First-principles data

Compound; System; Method; Remark; Out-of-plane electric field in the film (negative if it opposes the polarization) [MV/cm]
ferroelectric Pca2_1 Hf0.5Zr0.5O2(001) film sandwiched between W(110) electrodes under short-circuit conditions; 8 cation planes thick, ordered alloy, bcc W strained to fit the film, abrupt single-domain model, polarization counted from cubic fluorite, with W in place of all the outermost cations and 1 O added for each outermost cation at its top interface, polarized toward the top interface; r2SCAN+rVV10; not checked against measurements; 0.0
shorted FeCAP made of (001)-oriented Pca21 HfO2 and (0001)-oriented, boron-terminated ZrB2 electrodes; 8 cation layers thick, AlB2-type ZrB2 strained to match the film, abrupt interfaces, single domain, polarization referenced to cubic fluorite; TASK on r2SCAN+rVV10 geometries; not checked against measurements; 7.1
a shorted capacitor of polar (Pca21) Hf0.5Zr0.5O2 (111) between Rh(111) electrodes; 6 cation planes thick, ordered alloy, fcc Rh strained to fit the film, abrupt single-domain model, polarization counted from cubic fluorite, with 1/2 N added for each outermost cation at its top interface, polarized away from the top interface; TASK on r2SCAN+rVV10 geometries; not checked against measurements; -3.6
a shorted capacitor of polar (Pca21) Hf0.5Zr0.5O2 (001) between Mo(110) electrodes; 8 cation planes thick, ordered alloy, bcc Mo strained to fit the film, abrupt single-domain model, polarization counted from cubic fluorite, with 1 O removed for each outermost cation at its top interface, polarized away from the top interface; PBEsol on r2SCAN+rVV10 geometries; not checked against measurements; 1.7